DFT results

HSE06 hybrid DFT gives a nitrogen substitutional on oxygen in rutile O2Sn (space group P42/mnm) (net spin 1 μB at charge +4 and 2 μB at charge +3, in a metastable form at charge +3) (remark: it has rearranged away from the named sites; the same atoms are lower as another defect; one charge is never the lowest (negative U)) a (+4/+3) charge transition level above the VBM of 2.26 eV and a (+4/+3) charge transition level below the CBM of 0.61 eV.